DFT results

| crystal | case | method | remark | result |
|---|---|---|---|---|
| step from cyclo[CH(O)CHCHCHCHCH]* and O* (initial state) to cyclo[CCHCHCH(O)CHCH]* and OH* (final state) on the Mo(110) facet | - | rev-vdW-DF2 | not checked against measurements | reaction energy (each species adsorbed separately) 1.18 eV |
| the reaction Ru(cymene)(chd)* + O* → Ru(cyclo[C(CH(CH2)(CH3))CHCHC(CH3)CHCH])(chd)* + OH* on Ru(10-15) | chd: 1,3-cyclohexadiene, cymene: p-cymene | r²SCAN+rVV10//rev-vdW-DF2 | this method puts whole depositions too far uphill | reaction energy (each species adsorbed separately) 0.42 eV |
| the reaction RhCl(PF3)2* + B* → Rh(PF3)2* + BCl* on Rh(111) | - | r²SCAN+rVV10//rev-vdW-DF2 | this method puts whole depositions too far uphill; the slab's lower magnetic state isn't used | reaction energy (each species adsorbed separately) -0.02 eV |
| otherwise H-covered 4H-SiC(000-1) with bilayer steps | reaction F* + H* → HF(g) (recombinative desorption) at an atom of a step's edge and a top atom bonded to it (Si-F and C-H), 2.62 nm² cell | rev-vdW-DF2//r²SCAN+rVV10 | not checked against measurements | reaction energy (to the separated products) 4.16 eV; reaction energy (to the adsorbed products, before desorption) 3.85 eV; desorption energy of the gaseous product 0.31 eV |
| hydroxylated hexagonal La2O3(0001) (10.0 OH/nm²) | reaction HfCl4 → HfCl3* + Cl*, cell footprint 1.20 nm² | rev-vdW-DF2//r²SCAN+rVV10 | not checked against measurements; other bonds change too; the slab has a lower form; the surface has many forms, and lower ones may exist | reaction energy (from the separated reactants to the adsorbed products) -3.65 eV |
| the reaction CCHCHCC* → CHCC* + CHC* on Al/Ni-terminated NiAl(110) | - | r²SCAN+rVV10//rev-vdW-DF2 | not checked against measurements | reaction energy (each species adsorbed separately) 0.62 eV |
| clean (111) surface of copper | reaction Si(nPr)Cl3 → Si(nPr)Cl2* + Cl* (Si(nPr)Cl3 = trichloro(propyl)silane), cell footprint 0.88 nm² | RPBE//r²SCAN+rVV10 | not checked against measurements | reaction energy (from the separated reactants to the adsorbed products) 0.59 eV |
| a-HfO2 slab with 6.7 surface OH per nm² | reaction MoCl5 → MoCl4* + Cl* at a full inhibitor layer of ethanol (bound by EtOH + OH* → C2H5O* + H2O; 5.9 per nm²), less one molecule per cell,, cell footprint 1.19 nm² | rev-vdW-DF2//r²SCAN+rVV10 | not checked against measurements; in the adsorbed product the ligand only bridges to the surface; one patch of a glass that a learned potential made; other bonds change too | reaction energy (from the separated reactants to the adsorbed products) -0.39 eV |
| bare Si(001)-2×1 surface | reaction GeH2(g) → GeH2* (addition to dangling bonds; the Ge atom bridges the two sites) at the two atoms of one dimer (bare Si and bare Si), cell cross-section 2.36 nm² parallel to the surface | r²SCAN+rVV10 | not checked against measurements | reaction energy (from the separated reactants to the product) -3.11 eV |
| bare W(110) | reaction Hf(NMe2)4 → C8H23HfN4* + H* (by C-H scission; Hf(NMe2)4 = tetrakis(dimethylamido)hafnium) at a full inhibitor layer of chlorotrimethylsilane (bound by SiMe3Cl → SiC3H9* + Cl*; 2.0 per nm²), 1.48 nm² cell | rev-vdW-DF2//r²SCAN+rVV10 | not checked against measurements; a product has no bond to the surface, and might desorb; the inhibitors move aside, over an unknown barrier | reaction energy (from the separated reactants to the adsorbed products) -0.14 eV |
| hydrogen transfer from adsorbed CH3CH2CHC to the Si-terminated TiSi(210) surface (b < c < a setting) to form adsorbed CH3CHCHC | - | r²SCAN+rVV10//rev-vdW-DF2 | not checked against measurements | reaction energy (each species adsorbed separately) -0.04 eV |
| *CH3CH2CH2CH3 → *CH3CH2CH2CH2 + *H on t-WSi2(112) (tetragonal phase, Si-terminated) | - | RPBE//rev-vdW-DF2 | not checked against measurements | reaction energy (each species adsorbed separately) -0.68 eV |
| bond scission of adsorbed CH3C(C)CH that gives CH3CC* and CH* on the Si-terminated (110) surface of Mo5Si3 | - | optB88-vdW//rev-vdW-DF2 | not checked against measurements | reaction energy (each species adsorbed separately) -0.05 eV |
| step SiI(ad) + H(ad) → HI(ad) + Si(ad) on the Si termination of PtSi(011) in the b < a < c cell setting | - | RPBE//rev-vdW-DF2 | not checked against measurements | reaction energy (each species adsorbed separately) 1.68 eV |
| bare Co(0001) | reaction [C2H3O2]* + HfCl4 → Cl* + [C2H3O2]HfCl3* at a full inhibitor layer of acetic acid (bound by AcOH → C2H3O2* + ½ H2; 6.8 per nm²), 1.47 nm² cell | r²SCAN+rVV10 | not checked against measurements | reaction energy (from the separated reactants to the adsorbed products) -1.29 eV |
| vitreous ZrSiO4 | reaction Si-O + H2O → Si-OH + H-O of one molecule with one Si-O bond, lowest value found among bonds of this type | rev-vdW-DF2 on r²SCAN+rVV10 geometries | the same calculation in r2SCAN+rVV10 missed its lab check on reaction energies; a learned potential made the glass; the search is unsure in glasses with a metal; the attacked bond doesn't fully break | reaction energy (from the free gas and the empty glass, negative if favourable) -0.82 eV |
| the reaction CH3N(C)CH2CNCH2* + O* → CH3N(C)CH2CNCH* + OH* on Ni(111) | - | optB88-vdW//rev-vdW-DF2 | not checked against measurements | reaction energy (each species adsorbed separately) 0.18 eV |
| the reaction Rh(CH2CHCH2)2(CH2CHCH)* → Rh(CH2CHCH2)2* + CH2CHCH* on Al/Rh-terminated RhAl(110) | - | RPBE//rev-vdW-DF2 | this method puts whole depositions too far uphill | reaction energy (each species adsorbed separately) -0.38 eV |
| hydroxylated monoclinic ZrO2(-111) with 4.5 bridging OH nm⁻² | reaction [C2H5O]* + MoO2Cl2 → Cl* + [C2H5O]MoO2Cl at a full inhibitor layer of ethanol (bound by EtOH + OH* → C2H5O* + H2O; 4.5 per nm²), less one molecule per cell,, cell footprint 1.33 nm² | rev-vdW-DF2//r²SCAN+rVV10 | not checked against measurements | reaction energy (from the separated reactants to the separated products) -0.24 eV |
| amorphous SiO2 with an areal OH density of 4.1 groups/nm² | reaction O-H* + O-HfCl3* → (O)2HfCl2* + HCl (later ligand exchange; following O-H* + HfCl4 → O-HfCl3* + HCl; the grafted Hf is bonded to one O and one OH of the surface), cell cross-section 1.45 nm² parallel to the surface | HSE06-D3(BJ)//r²SCAN+rVV10 | not checked against measurements; one patch of a glass that a learned potential made | reaction energy (to the separated products) 0.78 eV; reaction energy (to the adsorbed products, before desorption) 0.44 eV; desorption energy of the gaseous product 0.35 eV |
| a-TiO2 slab with 4.1 surface OH per nm² | reaction Hf(NO3)4 → Hf(NO3)3* + NO3*, cell footprint 1.46 nm² | HSE06-D3(BJ)//r²SCAN+rVV10 | not checked against measurements; one patch of a glass that a learned potential made | reaction energy (from the separated reactants to the adsorbed products, with the surface annealed) -1.63 eV |
| bare (10-10)-oriented GaN substrate | etch step *Ga + *NH2 + HCl(g) → *Ga-Cl + NH3(g) (HCl turning NH2 into NH3; once the site has reacted with 2 HCl), computational cell spanning 0.99 nm² in the surface plane | rev-vdW-DF2//r²SCAN+rVV10 | not checked against measurements | reaction energy (from the separated reactants to the separated products) 0.13 eV |
| ligand dissociation (Al(N(CH3)2)3I* → Al(N(CH3)2)2I* + N(CH3)2*) on the Al termination of Al3Ti(110) | - | RPBE//rev-vdW-DF2 | this method puts whole depositions too far uphill | reaction energy (each species adsorbed separately) -1.18 eV |
| reaction Sc(CH3CH(CH2)CH3)I2* → Sc(CH3C(CH2)CH3)I2* + H* on Al/Sc-terminated Al3Sc(111) | - | RPBE//rev-vdW-DF2 | this method puts whole depositions too far uphill | reaction energy (each species adsorbed separately) 0.01 eV |